compound & case & method & remark & result \\
\hline
near-interface V_O, SiO$_{2}$ on Si-strained Si$_{0.75}$Ge$_{0.25}$(001) & 5.7 Å into the amorphous SiO2 from interface 1, total charge 0, reaction: Si-Si + HF → Si-F + H-Si & r2SCAN+rVV10 & one path at one site in one model; not checked against measurements & reverse barrier 3.72 eV \\
a-SiO$_{2}$ with 4.1 OH/nm² & reaction O-H* + SiH(NMe2)3 → O-SiH(NMe2)2* + HNMe2 (first ligand exchange), lateral cell area of 1.45 nm² & rev-vdW-DF2//r2SCAN+rVV10 & r2SCAN+rVV10 missed its lab check on barriers; a higher saddle may lie on the way; a lower path may exist; one patch of a glass that a learned potential made; the saddle covers only a later part of the step; the saddle covers only part of the step & barrier for the back reaction of the adsorbed products 0.58 eV \\